Calculated properties

Ge<sub>3</sub>Si<sub>2</sub>Sn [C222], +2% biaxial strain in the (001) plane, other dimensions held by DFT-PBEsol => half-trace of the in-plane stress tensor (compression negative) 2.969 GPa
Rh4Ti3Al [Im-3m], on the lattice of Ni4Ti3Al by DFT-PBEsol => average DOS within approximately ±0.2 eV of the Fermi level 1.031 states/eV per atom
AlSi2O6 [C222], -1% biaxial strain in the (001) plane by DFT-PBEsol => cell length a 5.046 Å, lattice parameter b 9.102 Å, unit cell dimension c 5.877 Å, D<sub>calc</sub> 2.205 g cm⁻³, average nearest-neighbour interatomic distance 1.625 Å, shortest O–X distance (X in the first shell) 1.607 Å
Al3Sb [I4/mmm] by PET-OMat-S (machine-learned potential) => ΔE<sub>f</sub> 0.20 eV per atom